DFT results

[r2SCAN meta-GGA] LaHf3N4 (space group P63/mmc): ΔHf = -1.82 eV/atom
[an optimally tuned hybrid (PBE-based)] thortveitite-type magnesium diarsenate (space group C2/m): SR exact-exchange weight from optimal tuning = 32.1 %, spread of the WF selected for tuning = 0.84 Å²
[OFR2] Ca3Ag2Ga9 (space group Immm), H in an interstitial position (remark: in a cell of 28 atoms): binding energy Eb of one inserted H atom = -0.43 eV, ΔV_rel(H_i) = 4.4 Å³
[r²SCAN+rVV10] Hg3Cd8MoS12 (space group P1): shear modulus = 13 GPa, elastic modulus = 37 GPa